DFT results

1. α-cristobalite SiO2(101) with 4.9 ≡Si-OH per nm² (one OH per surface Si bearing it), etch step (*O)3Si(OH) + HCl(g) + H2O(g) → (*O)3SiCl + H2O(g) + H2O(g) (HCl replacing OH, with H2O as the proton's relay), 1.63 nm² slab cell: HSE06-D3(BJ)//r²SCAN+rVV10 (remark: not checked against measurements; a proton is already shared or passed in the adsorbed state) total co-adsorption energy of the two molecules in the initial state, negative for binding -1.35 eV
2. GaN(10-10), with one NH2 on each top Ga and one H on each top N, O atom (bonded to N of the surface) of reacted O3 (split into H2NO (with NH2 from the slab, with no bond to the surface) and O2 (on Ga)), coverage 1.01 per nm²: HSE06 ΔSCF on r²SCAN+rVV10 geometries (remark: its lab check passed, but had no case like this; other products may be lower; less sure, as electrons probably drifted into a level that the hole pulls down) O 1s core-level binding energy (CLBE, from the surface's pre-adsorption vacuum level, aligned to one measured peak) 537.23 eV
3. dissociative electron ionisation of isolated Mn(SiH3)(CO)5 (products: Mn(SiH3)(CO)4, CO⁺, 2 e⁻): ωB97M-V//ωB97X-D3(BJ) (remark: not checked against measurements) Eth (thermochemical, 0 K) 15.96 eV
4. amorphous InGaZnO4 of low density (5.53 g/cm³), O atom (neighbours Zn at 1.94 Å (which has 4 O), Zn at 2.13 Å (4 O), In at 2.14 Å (6 O), In at 2.22 Å (3 O); 2.91 Å from the defect) at an O vacancy with one H 2.6 Å away (charge -1; as H on metal; the missing O was bonded to 2 In and 1 Zn; the metals nearest to the vacant site are In at 1.5 Å, In at 1.9 Å, Zn at 3.3 Å, Zn at 3.4 Å and Zn at 3.5 Å): HSE06 ΔSCF on r²SCAN geometries (remark: not checked against measurements; a learned potential made the glass; the structure isn't a minimum in HSE06; metals trap two of the electrons, and in HSE06 such forms are almost never as stable as charge +1; without the cell's charged background, about 0.2 eV higher per unit of positive charge) O 1s core-level shift (CLS) from the mean O binding energy in the pristine film -0.08 eV
5. hexagonal carborundum (SiC) (P6_3mc), Si-site Be at the Si-core 90° partial (Shockley type, basal plane), 4H polytype, Burgers vector 1/3⟨1-100⟩, line along ⟨11-20⟩, glide plane (0001), core structure: glide set, with the double-period reconstruction, one defect per 12.3 Å of line: dielectric-dependent r²SCAN hybrid on r²SCAN geometries (remark: the same calculation in r2SCAN missed its lab check in Si) binding energy to the dislocation (positive = attractive) for a mid-gap Fermi level, charge state 0 at the core and -2 in the bulk 2.01 eV
6. wurtzite aluminium nitride, Au on the Al site (Au_{Al}), total magnetization (μB): 1 for q = -1, 0 for q = -2: r²SCAN (remark: the carrier changes its orbital on the way; such barriers missed their lab check, and real ones can be far lower) height of the crossing point above the initial-state minimum in the configuration coordinate diagram, electron capture at q = -1 1.59 eV, Marcus barrier for electron capture in charge state -1 1.47 eV, Marcus-theory energy barrier to hole capture, initial charge -2 1.06 eV
7. bare Ir(111), band of the rock of CH3 bonded to N (mixed with the antisymmetric deformation of CH3 bonded to N; the highest in wavenumber of 3 such; 4 modes per cell) at the reacting site after the step Ti(NMe2)4 → Ti(NMe2)3* + NMe2*, 1.0 nm² cell: r²SCAN+rVV10 (remark: such values missed their lab check in r2SCAN+rVV10; the product may have lower forms) harmonic vibrational frequency (intensity-weighted average) 1260 cm-1
8. aluminum vacancy near the Al2O3/Al0.25Ga0.75N(0001) interface, Al0.25Ga0.75N (0001) Ga-face against Al2O3, interface 1, 6.0 Å into Al0.25Ga0.75N, site bonded to 4 N: HSE06 (remark: one site in one model; this method missed its lab check) vertical transition level relative to the valence band maximum of Al0.25Ga0.75N, q = -1 → -2 2.67 eV, structural relaxation energy after vertical charging, q = -1 to q = -2 0.63 eV, vertical transition level relative to the valence band maximum of Al0.25Ga0.75N, q = -2 → -1 1.47 eV, structural relaxation energy after vertical charging, q = -2 to q = -1 0.57 eV, ΔQ = (Σ mi ΔR_i²)^½ between charge states -1 and -2 1.8 amu^½ Å